DFT results

At the DFT-PBE level, Al<sub>8</sub>NiTiPt<sub>2</sub>Co<sub>4</sub> [Imm2, #44] shows a mean distance from Ti to its 14 nearest neighbours of 2.788 Å.